Crystal & System & Theory & Average Bader charge of Gd [e] & Average Bader charge of Hf [e] & Average Bader charge of O [e] \\
\hline
antipolar orthorhombic (Pbca) HfO2 doped with 6.25 cat.% Gd, charge-compensated by oxygen vacancies on 1.56% of the O sites & clamped to the polar phase's (001) plane at -2% biaxial strain, in its own lowest orientation, one quasi-random Hf30Gd2O63 cell & r2SCAN+rVV10 & 2.21 & 2.72 & -1.37 \\